* gaseous GeMe(OH), name: hydroxo(methyl)germanium: ωB97M-V without VV10//ωB97X-D3(BJ) dipole moment μ 0.92 D
* P21/c monoclinic phase of Hf$_{0.5}$Zr$_{0.5}$O$_2$ with Mg dopants at 6.25% of cation sites and charge-neutralizing O vacancies at 3.12% of sites, stress-free, one quasi-random Hf15Zr15Mg2O62 cell: HSE06 (remark: not checked against measurements) theoretical bandgap energy (counting any defect levels) 5.27 eV
* GaN with 16.7% cation-site Lu doping in the layered-hexagonal (h-BN-type) phase, layers held planar, clamped to the wurtzite phase's (0001) plane at -1% biaxial strain, one quasi-random Ga40Lu8N48 cell: r²SCAN (remark: not checked against measurements) unit-cell edge length a 3.240 Å, unit-cell edge c 5.309 Å
* clean (0001) surface of cobalt, reaction C6H17N2Si* + H2O → SiMe2(NMe2)2 + OH* at a full inhibitor layer of bis(dimethylamino)dimethylsilane (bound by SiMe2(NMe2)2 → SiC6H17N2* + ½ H2; 0.7 per nm²), 1.47 nm² cell: r²SCAN+rVV10 ZPE(TS) − ZPE(separated reactants) -0.04 eV
* Al2Y (Fd-3m), (111) top surface, current in that plane and perpendicular to [10-1], single crystal with fully diffuse surfaces: r²SCAN + a Boltzmann size-effect model (remark: not checked against measurements; its bulk resistivity comes from a calculation that missed its lab check) line resistivity at 295 K (5 nm CD, aspect ratio 1) 65.2 μΩ·cm, line resistivity at 295 K (10 nm CD, aspect ratio 1) 46.3 μΩ·cm, line resistivity at 295 K (20 nm CD, aspect ratio 1) 36.7 μΩ·cm
* SiHCl$_3$/PtSi(011), Si-terminated, axes b < a < c: detailed balance with unit sticking on r²SCAN+rVV10//rev-vdW-DF2 (remark: the same calculation in rev-vdW-DF2 missed its lab check on binding energies) log10 k$_{des}$ (s⁻¹) at 200 °C 12.1, log10 k$_{des}$ (s⁻¹) at 300 °C 12.6, log10 k$_{des}$ (s⁻¹) at 400 °C 13.0
* F on O's site in amorphous In2O3, at an O site originally bonded to In at 2.17 Å, In at 2.18 Å, In at 2.29 Å, In at 2.37 Å, Fermi level at the conduction band minimum, against ½F2 and ½O2: HISS (remark: a learned potential made the glass; not checked against measurements; one site in one model) energy of formation for charge state +1 -2.04 eV, energy of formation for charge state -1 0.57 eV
* silicon at the coincidence-lattice interface of copper (111) with the tantalum-terminated (0001) face of WC-type TaN, one solute atom per 0.66 nm², matched at 4:3 surface cells, rotated by 30°, TaN strained by -0.6% and -0.6%: PBEsol (remark: the same calculation in r2SCAN missed its lab check; an idealized interface, with no sites tried inside the TaN; the conductor would break within itself first) Rice-Wang embrittlement energy per solute atom, signed negative for embrittlers and positive for cohesion enhancers, solute ending up on the TaN fracture surface 0.35 eV
* tungsten solute at the Σ9 (114)[1$\bar{1}$0] coincidence-site-lattice symmetric tilt boundary in bcc molybdenum, one solute atom per 0.84 nm²: PBEsol (remark: only its sign in r2SCAN was checked against measurements) effect of solute on work of separation, per solute atom, Rice-Wang (positive = cohesion-enhancing, negative = embrittling), ground-state solute site on either fracture surface -0.03 eV
* a-Al$_2$O$_3$ with an OH site density of 7.2 sites/nm², reaction [C2H3O2]* + Ru(EtCp)2 → EtCp* + [C2H3O2]Ru(EtCp)* (Ru(EtCp)2 = bis(ethylcyclopentadienyl)ruthenium) at a full inhibitor layer of acetic acid (bound by AcOH + OH* → C2H3O2* + H2O; 5.4 per nm²), 1.11 nm² cell, gas at 10 Pa: transition-state theory on r²SCAN+rVV10 (remark: not checked against measurements; crowded by its periodic images; from a constrained structure, not a true saddle; one patch of a glass that a learned potential made; the final products' energy is unknown; the reference layer relaxed to a lower form; the slab has a lower form; with estimated vibrations) log10 of the site-normalized net reaction rate in s⁻¹ at 150 °C, with competing channels neglected -54.9, log10 of the site-normalized net reaction rate in s⁻¹ at 250 °C, with competing channels neglected -44.8, log10 of the site-normalized net reaction rate in s⁻¹ at 350 °C, with competing channels neglected -38.0
* amorphous phase of InGaZnO$_4$ (270 K/ps quench), O atom (bonded to 1 In, 1 Ga and 1 Zn; 2.89 Å from the defect) at an O vacancy holding two H (charge 0; as two H on metals; the missing O was bonded to 1 In, 1 Ga and 2 Zn; nearest metals Ga at 1.8 Å, Zn at 2.0 Å, In at 2.2 Å, Zn at 2.3 Å and In at 3.6 Å): LAK on r²SCAN geometries (remark: such values missed their lab check; a learned potential made the glass) NQCC C_Q for ¹⁷O 5.10 MHz
* a-SiO$_2$ with an OH site density of 4.1 sites/nm², reaction O-H* + RuCp2 → O-Ru(C5H5)* + CpH (RuCp2 = bis(cyclopentadienyl)ruthenium) at a full inhibitor layer of bis(dimethylamino)dimethylsilane (bound by SiMe2(NMe2)2 + H* → SiC4H12N* + C2H7N; 2.1 per nm²), 1.45 nm² cell: optB88-vdW//r²SCAN+rVV10 (remark: not checked against measurements; one patch of a glass that a learned potential made; the slab has a lower form) reaction energy before product desorption, relative to the separated reactants 0.75 eV
* Al(N(CH3)2)2* + RhCl3* → Al(N(CH3)2)2Cl* + RhCl2* on the Al/Rh-terminated RhAl(110) surface: r²SCAN+rVV10//rev-vdW-DF2 (remark: this method puts whole depositions too far uphill) reaction energy at infinite separation of the adsorbed species -1.04 eV
* a-GaZnO (Ga:Zn = 5:1), O atom (bonded to 3 Ga; 3.39 Å from the defect) (the higher in shift of 2 such) at an O vacancy (charge +2; the missing O was bonded to 2 Ga and 1 Zn; nearest metals Ga at 2.0 Å, Zn at 2.4 Å, Ga at 2.9 Å, Ga at 3.0 Å and Ga at 3.1 Å): r²SCAN (remark: not checked against measurements; a learned potential made the glass; includes a lasting rearrangement of the glass; without the cell's charged background, about 0.2 eV higher per unit of positive charge; with the core hole its sign may differ) O 1s BE shift (initial state only) vs. mean O BE of the defect-free film 0.74 eV, initial-state chemical shift of the O 1s XPS binding energy from the same atom's defect-free value 0.08 eV
* potassium (Im$\bar{3}$m, #229), r2SCAN structure: HSE06 + Boltzmann transport with a constant mean free path (remark: the same calculation in r2SCAN missed its lab check) ordinary low-field Hall coefficient R$_H$ at 295 K (negative for electrons) -4.78 ×10⁻¹⁰ m³/C
* MoSi2 (I4/mmm), slip by 1/2[1-11] on (110), between atomic planes 2.20 Å apart, under 3% compressive strain along the plane's normal, counting the work against that constant stress: RPBE on r²SCAN geometries (remark: not checked against measurements) γ$_{us}$ (normal and lateral relaxation) 2081 mJ/m²
* gas-phase dissociative ionization e⁻ + IrCp → Ir + Cp⁺ + 2 e⁻: CCSD(T)//ωB97X-D3(BJ) (remark: not checked against measurements; includes a large, rough spin-orbit shift) E$_{th}$ (thermochemical, 0 K) 11.42 eV
* the reaction SiH3CH2CHCH2* → SiH2CH2CHCH2* + H* on Ni-terminated δ-Ni2Si(100) (axes b < a < c): RPBE//rev-vdW-DF2 (remark: not checked against measurements) reaction energy at infinite separation of the adsorbed species -0.19 eV
* pseudomorphic Re overlayer on Pt(100): r²SCAN+rVV10 in-plane misfit strain with respect to fcc (100) of the same atomic volume (positive in tension) 1.2 %
* splitting of a free ReO(OH) molecule into neutral Re(OH) and O fragments: r²SCAN-D4//ωB97X-D3(BJ) (remark: not checked against measurements) energy required to break the bond at T = 0 K 7.14 eV
* gas-phase dissociative ionization e⁻ + RhCp(CO) → RhCp⁺ + CO + 2 e⁻: r²SCAN-D4//ωB97X-D3(BJ) (remark: not checked against measurements; a ground state's spin is unsure) E$_{th}$ (thermochemical, 0 K) 8.81 eV
* 4H-SiC (P63mc), Se on C's site, in its lowest form at each charge: HSE06 (remark: not checked against measurements) shift of the defect formation energy on -1.5% hydrostatic volume change, q = +1, Fermi level pinned at the valence band maximum 304 meV, shift of the defect formation energy on +1.5% hydrostatic volume change, q = +1, Fermi level pinned at the valence band maximum -297 meV, formation enthalpy change of the defect in charge state +1 with -2% equibiaxial strain in the (001) plane, Fermi energy at the valence-band edge 826 meV, formation enthalpy change of the defect in charge state +1 with +2% equibiaxial strain in the (001) plane, Fermi energy at the valence-band edge -648 meV, change in defect formation energy at -1% strain under uniaxial stress along [100] for charge state +1, most favorable orientation, Fermi level at the VBM 204 meV, change in defect formation energy at +1% strain under uniaxial stress along [100] for charge state +1, most favorable orientation, Fermi level at the VBM -120 meV
* β-Ga2O3 (C2/m), vacancy of O next to interstitial H, on the O site with 3 Ga neighbours at a mean 1.91 Å, net spin 1 μB at charge +2 and 0 μB at charge +1, in a metastable form at charge +1: DD-r²SCAN (remark: one charge is never the lowest (negative U); the pair isn't bound at some charges; the host also self-traps holes; such values missed their lab check) FWHM at 0 K of the luminescence from hole capture by a centre of charge +1 0.53 eV
* pseudomorphic Ni overlayer on Ru(0001), 1 monolayer: r²SCAN+rVV10 electronic work function (EWF) 4.52 eV, minimum first-layer–substrate Ru distance 2.53 Å, average Bader charge of the first-layer atoms 0.00 e, top-layer spin magnetic moment per atom (Hirshfeld, absolute value) 0.85 μB, surface-layer d-band centre with respect to the Fermi level -1.72 eV
* an O vacancy with added N near the interface of amorphous Al2O3 on amorphous InGa3Zn2O8, 2.6 Å into the amorphous InGa3Zn2O8 from interface 1: r²SCAN (remark: one site in one model; one charge is only metastable; the glass itself may hold the carrier; includes a wider rearrangement of the stack; the same calculation in HSE06 missed its lab check) (+2/+1) charge transition level above the a-InGa$_3$Zn$_2$O$_8$ VBM -0.53 eV
* cleavage of the Ge–Si bond by aqueous HF$_2$⁻ in the GeH(GeH$_3$)$_2$-SiH$_3$ cluster model of SiGe, 3 further explicit waters, etchant at 1 mol/L, direct path with no adduct: ωB97M-V/SMD//B3LYP-D4 (remark: this method missed its lab check; no saddle was found, so a constrained structure stands in for it) electronic energy of the first transition state relative to the separated reactants (Ge-F forms and Ge-Si breaks) 127.9 kJ/mol
* aqueous reaction Si(NHSiH$_3$)$_2$F-NHSiH$_3$ + HF + H$_3$O⁺ (Si–N cleavage, silicon nitride cluster model), 3 further explicit waters, etchant at 1 mol/L, its parts already together, associative path: ωB97M-V/SMD//B3LYP-D4 (remark: this method missed its lab check) electronic energy of the sixth transition state relative to the separated reactants (Si-N breaks) -123.1 kJ/mol, electronic energy of the post-reactive complex measured from the reactants at infinite separation -154.9 kJ/mol
* reaction MoH2Cp2* → MoHCp2* + H* on Si-terminated Mo3Si(110): rev-vdW-DF2 (remark: this method puts whole depositions too far uphill) reaction energy at infinite separation of the adsorbed species -0.10 eV
* HfO$_2$ with the tetragonal P42/nmc structure, stress-free: HSE06 theoretical bandgap energy 6.34 eV
* half-Heusler BiMgNi: r²SCAN + Boltzmann transport (remark: this method missed its lab check) resistivity due to electron-phonon scattering at 295 K 9.95 μΩ·cm, resistivity due to electron-phonon scattering at 373 K 12.8 μΩ·cm, resistivity due to electron-phonon scattering at 673 K 23.4 μΩ·cm
* perovskite-phase CaTiO$_3$, (110) film at 0% biaxial strain, space group P-1, pseudocubic axes a ≤ b, single domain at 0 K and fixed strain: r²SCAN+rVV10 with PBEsol's Born charges and ε∞ (remark: this method missed its lab check; functionals disagree over twofold along one direction; r2SCAN+rVV10 overestimates undoped CaTiO3's permittivity) minimum eigenvalue of the total (electronic + ionic) dielectric tensor 287, median eigenvalue of the static permittivity tensor ε$_s$ 401, largest principal static dielectric constant 650
* pristine tungsten (100) surface, one impact of a neutral 25 eV He atom, incident along the normal, on a line that passes 1.87 Å from W at the top and 1.94 Å from W at the top, slab at 0 K, at the moment of the greatest force on the projectile: r²SCAN (remark: not checked against measurements; one trajectory, not a mean) potential energy relative to the slab at rest and the projectile at infinity 23.27 eV